Computed values

r2SCAN+rVV10 run on Ba2AgBi2 (space group C2/m, no. 12) finished: per-atom electron population of the occupied Bi(6p) states = 4.5, EF-referenced center of mass of the occupied Bi 6p partial DOS = -2.04 eV
r2SCAN+rVV10 run on Pu2Cl8F (space group P-1) finished: atomic volume = 25.0 Å3/atom
r2SCAN run on Sr2CeCu2S5 (space group C2/m, no. 12) finished: hull distance = 0.0 meV atom⁻¹, cohesive energy (E_coh) = 4.74 eV/atom, theoretical density = 4.57 g cm⁻³
r2SCAN+rVV10 run on Li2Sr2UTe5 (space group C2/m, no. 12) finished: effective mass of electrons along the crystallographic b axis = 2.0 m_e, electron effective mass along an axis tilted 8 degrees from [101] = 41 m_e
r2SCAN run on strontium metasilicate (space group R-3c, no. 167) finished: EFG Vzz (Si) = -4.58 ×10²¹ V/m², asymmetry parameter of the electric field gradient at Si = 0.79
r2SCAN run on Ca2CeZrP4 (space group P2/m, no. 10) finished: hull distance = 14 meV atom⁻¹, cohesive energy (E_coh) = 4.91 eV/atom, theoretical density = 3.93 g cm⁻³
r2SCAN shifted to the HSE06 gap run on Ag2NiTi2Se6 (space group P-31m) finished: static refractive index n(0) = 4.13, high-frequency dielectric constant ε∞ = 17.1, index of refraction at 589 nm = 3.54, birefringence Δn at long wavelengths = 0.739, birefringence Δn at 589 nm = 0.046, E_onset (direct absorption, α = 1/μm) = 1.07 eV
r2SCAN run on Zr2Au2Zn15 (space group R-3m, no. 166) finished: first-neighbor distance r(Zn–Zn) = 2.46 Å, closest Au–Zn contact distance = 2.63 Å, closest Zr–Au contact distance = 2.97 Å
r2SCAN run on Sc2ZrAu6 (space group C2/m, no. 12) finished: density of states at the Fermi level = 0.34 per eV per atom
r2SCAN run on elemental iron (space group P6_3/mmc, no. 194) finished: E_f = 0.13 eV/atom
r2SCAN+rVV10 run on Ba2GeS5 (space group Cm, no. 8) finished: electron effective mass mn* (density of states) = 1.8 m_e, effective density of states in the conduction band at 300 K = 6e+19 cm^-3, splitting between the lowest and second-lowest conduction bands = 0.82 eV, hole effective mass mh* = 1.2 m_e, density-of-states mass md* for holes = 2.6 m_e, effective valence band density of states (300 K) = 1e+20 cm^-3
r2SCAN run on Nb2Ga3Ge (space group C2/m, no. 12) finished: average QTAIM atomic volume of Nb = 15.7 Å^3, average QTAIM atomic volume of Ga = 17.5 Å^3, average QTAIM atomic volume of Ge = 18.2 Å^3